Calculated properties

When GaIn2Sb3 (C2/m) is calculated with r2SCAN (remark: doubtful: it relaxed to a cell whose proportions differ from the given one's by over 8%), the D(E) averaged from about 0.4 eV below to about 0.4 eV above EF is 0.351 states/eV per atom, the G_VRH is 20.00 GPa, the E_Hill is 51.58 GPa, the Poisson's ratio (Hill) is 0.289, the aggregate compressional wave velocity VP is 3.178 km/s and the shear sound speed (polycrystalline) is 1.731 km/s.

We ran r2SCAN on a neutral Rh vacancy (5-fold site) in SrRh6Ge3Si (P-6m2) (33-atom cell) and found that its D(E) averaged from about 0.4 eV below to about 0.4 eV above EF is 0.374 states/eV per atom.

We ran r²SCAN+D3(BJ) on the point defect Ta_{W} (site 1 of 2) in MoW2NbS8 (P1) (1 in 6) and found that its D(E) averaged from about 0.4 eV below to about 0.4 eV above EF is 0.308 states/eV per atom.

We ran r2SCAN on the point defect B_{P} in NiMgP (P6_3/mmc) (1 in 8) and found that its D(E) averaged from about 0.4 eV below to about 0.4 eV above EF is 0.430 states/eV per atom.

When a neutral S interstitial in Ta2NbIn2S6 (C2) (33-atom cell) is calculated with LDA, the D(E) averaged from about 0.4 eV below to about 0.4 eV above EF is 0.280 states/eV per atom.

When Pt substituting for Pd (13-fold site) in Pd3B (Pnma) (1 in 24) is calculated with rev-vdW-DF2, the D(E) averaged from about 0.4 eV below to about 0.4 eV above EF is 0.394 states/eV per atom.

We ran r2SCAN on the point defect La_{Y} in Pd5YTe (P4/mmm) (1 in 4) and found that its D(E) averaged from about 0.4 eV below to about 0.4 eV above EF is 0.352 states/eV per atom.

When the point defect V_{La}^0 (8-fold site) in Ga4YLa3 (P4/mmm) (32-atom cell) is calculated with vdW-DF2, the D(E) averaged from about 0.4 eV below to about 0.4 eV above EF is 0.745 states/eV per atom.

We ran HSE06 on Al3GaZn4Y2 (P-4m2) and found that its D(E) averaged from about 0.4 eV below to about 0.4 eV above EF is 0.203 states/eV per atom.

When NiTa3S6 (P6_322) is calculated with HSE06, the D(E) averaged from about 0.4 eV below to about 0.4 eV above EF is 0.244 states/eV per atom, the spin polarisation near the Fermi level is 22.05 % and the largest single-site spin moment (m_max) is 1.449 μ_B.

We ran LDA on the point defect S_{Sn}^0 in SnVS4 (P2/c) (24-atom cell) and found that its D(E) averaged from about 0.4 eV below to about 0.4 eV above EF is 0.524 states/eV per atom, its spin polarisation near the Fermi level is 22.53 %, its total magnetization of the cell is 2.31 μ_B and its largest single-site spin moment (m_max) is 1.089 μ_B.

We ran r2SCAN on GaRh2BaAs (I4mm) and found that its D(E) averaged from about 0.4 eV below to about 0.4 eV above EF is 0.314 states/eV per atom.

When Hf2Se3Te (C2/m) is calculated with HISS, the D(E) averaged from about 0.4 eV below to about 0.4 eV above EF is 0.061 states/eV per atom.

We ran r2SCAN on Ti2Hf3N5 (I4/mmm) and found that its D(E) averaged from about 0.4 eV below to about 0.4 eV above EF is 0.389 states/eV per atom.

When RuRhCo3 (Cm) is calculated with r²SCAN+rVV10, the D(E) averaged from about 0.4 eV below to about 0.4 eV above EF is 0.974 states/eV per atom, the spin polarisation near the Fermi level is -28.89 % and the largest single-site spin moment (m_max) is 2.069 μ_B.

We ran mBEEF on Sc9ZrIn2 (P4/mmm) and found that its D(E) averaged from about 0.4 eV below to about 0.4 eV above EF is 1.269 states/eV per atom.

We ran r²SCAN+D3(BJ)-ATM on Sn substituting for Bi in Cu3BiS4 (Pmn21) (1 in 4) and found that its D(E) averaged from about 0.4 eV below to about 0.4 eV above EF is 0.594 states/eV per atom.

When the point defect V_{Rh}^0 (site 3 of 3) in Rh4YSr2Sb3 (P-4m2) (30-atom cell) is calculated with HSE06, the D(E) averaged from about 0.4 eV below to about 0.4 eV above EF is 0.489 states/eV per atom.

We ran MVS on the point defect Ga_{i}^0 in SnGaAg2Sr (Imm2) (25-atom cell) and found that its D(E) averaged from about 0.4 eV below to about 0.4 eV above EF is 0.321 states/eV per atom.

We ran MS0 on the point defect Cu_{Os} in cubic Laves phase Os2Th (1 in 16) and found that its D(E) averaged from about 0.4 eV below to about 0.4 eV above EF is 0.951 states/eV per atom.

When In3Se2S2 (P-1) is calculated with PBEsol, the D(E) averaged from about 0.4 eV below to about 0.4 eV above EF is 0.191 states/eV per atom.

When Ga2Al4FeY2 (I4/mmm) is calculated with HSE06, the D(E) averaged from about 0.4 eV below to about 0.4 eV above EF is 0.268 states/eV per atom, the spin polarisation near the Fermi level is -14.73 % and the largest single-site spin moment (m_max) is 2.702 μ_B.

We ran r²SCAN+SOC on Hf substituting for Ti (next to 6 Ga and 6 Ti) in Ti2Ga (Cmcm) (12.5% Hf) and found that its D(E) averaged from about 0.4 eV below to about 0.4 eV above EF is 0.885 states/eV per atom.

We ran HISS on Pd substituting for Ni (site 1 of 2) in HfTaNi6 (P-6m2) (1 in 18) and found that its D(E) averaged from about 0.4 eV below to about 0.4 eV above EF is 0.255 states/eV per atom.

When the point defect v_{V}^0 in GeCr2VSe6 (R3) (40-atom cell) is calculated with r2SCAN, the D(E) averaged from about 0.4 eV below to about 0.4 eV above EF is 0.231 states/eV per atom, the spin polarisation near the Fermi level is 46.99 %, the total magnetization of the cell is 29.04 μ_B and the largest single-site spin moment (m_max) is 3.090 μ_B.

We ran TM on the point defect V_{Ir}^0 in PtIrBa2Ge (P4/nmm) (30-atom cell) and found that its D(E) averaged from about 0.4 eV below to about 0.4 eV above EF is 0.453 states/eV per atom.

When Ag4Zn4Pt (Cm) is calculated with r2SCAN (remark: doubtful: the cells may differ in a second way, such as a distortion that only some of them made, so their differences needn't come from the stated change), the D(E) averaged from about 0.4 eV below to about 0.4 eV above EF is 0.266 states/eV per atom.

We ran PBEsol on the point defect C_{i}^0 in Ir4MgSr2Ge3 (P-4m2) (30-atom cell) and found that its D(E) averaged from about 0.4 eV below to about 0.4 eV above EF is 0.393 states/eV per atom.

We ran r²SCAN-L on the point defect V_{W}^0 (site 2 of 2) in PtIr5W2 (Amm2) (32-atom cell) and found that its D(E) averaged from about 0.4 eV below to about 0.4 eV above EF is 0.599 states/eV per atom.

When the point defect Ag_{Pt} in ZnAu2Pt (I-4m2) (1 in 8) is calculated with r2SCAN, the D(E) averaged from about 0.4 eV below to about 0.4 eV above EF is 0.247 states/eV per atom.

When K8Na3Tl13 (R-3m) is calculated with HSE06, the D(E) averaged from about 0.4 eV below to about 0.4 eV above EF is 0.387 states/eV per atom.

When the point defect Zn_{Al}^0 in AlZn3 (P4/mmm) (32-atom cell) is calculated with BLYP, the D(E) averaged from about 0.4 eV below to about 0.4 eV above EF is 0.296 states/eV per atom.